| Compound | Space group | Theory | Wavelength (dip in reflectance) [nm] | Reflectance (dip in reflectance) [%] |
|---|---|---|---|---|
| Sc₅RuRh₄ | No. 123 | r2SCAN | 430 | 33 |
| Mg₄AlB₁₀ | No. 191 | r2SCAN | 540 | 40 |
| LaRu₂In₂B | No. 123 | r2SCAN | 570 | 41 |
| Y₄NbN₅ | No. 79 | r2SCAN | 560 | 11 |
| YAgAl3 | I4mm | r2SCAN | 500 | 56 |
| RuZn₁₅ | No. 187 | r2SCAN | 650 | 56 |
| LaIrSn₅ | No. 123 | r2SCAN | 620 | 59 |
| La₄Rh₃ | No. 220 | r2SCAN | 410 | 51 |
| Ag2GeTe4 | I-42m | r²SCAN+rVV10 | 550 | 20 |
| La₃SbN | No. 127 | r²SCAN+rVV10 | 540 | 15 |
| Na2ZrSnSe4 | P2/m | r²SCAN+rVV10 | 510 | 22 |
| ZnAuO₂ | No. 166 | r2SCAN | 500 | 7 |
| Ti₃Ir₄In | No. 123 | r2SCAN | 650 | 50 |
| ScZrZn | No. 107 | r2SCAN | 510 | 52 |
| WFe₂Ir | No. 119 | r2SCAN | 610 | 57 |
| ZnInBi | F-43m | r²SCAN+rVV10 | 420 | 61 |